r2SCAN molecular dynamics run on rearranged form of α-cristobalite SiO2(101) with NH2, recoil ejection of O from the surface, outward normal impulse on the oxygen atom, bound to the surface via 2 silicon neighbors and recessed 2.29 Å from the highest atom, recoil energy 12.33 eV, one trajectory in a 1.63 nm² cell at 0 K finished: magnetic moment within the O's atomic spheres (at 4.52 fs) = 0.00 μB, magnetic moment within the O's atomic spheres (at 9.71 fs) = 0.00 μB, magnetic moment within the O's atomic spheres (at 15.21 fs) = 0.35 μB, magnetic moment within the O's atomic spheres (at 23.78 fs) = 1.14 μB, magnetic moment within the O's atomic spheres (at 34.28 fs) = 1.33 μB, magnetic moment within the O's atomic spheres (at 44.78 fs) = 1.41 μB
r2SCAN molecular dynamics run on initially bare TiN(100), then modified (N replaced by 2 O: 8.4 per nm²), recoil ejection of O from the surface, individual trajectory of oxygen recoiling perpendicularly outward from the very top of the slab, initial kinetic energy 11.01 eV, 2 O–Ti bonds to the surface, 0 K, 0.71 nm² cell finished: magnetic moment within the O's atomic spheres (at 57.23 fs) = 1.20 μB
r2SCAN molecular dynamics run on bare α-Al2O3(0001), recoil ejection of O from the surface, outward normal impulse on the oxygen atom, bound to the surface via 3 aluminum neighbors and recessed 0.14 Å from the highest atom, recoil energy 14.14 eV, one trajectory in a 1.37 nm² cell at 0 K finished: magnetic moment within the O's atomic spheres (at 39.6 fs) = 1.15 μB, magnetic moment within the O's atomic spheres (at 47.93 fs) = 1.22 μB, magnetic moment within the O's atomic spheres (at 58.55 fs) = 1.29 μB, magnetic moment within the O's atomic spheres (at 69.98 fs) = 1.33 μB, magnetic moment within the O's atomic spheres (at 81.94 fs) = 1.32 μB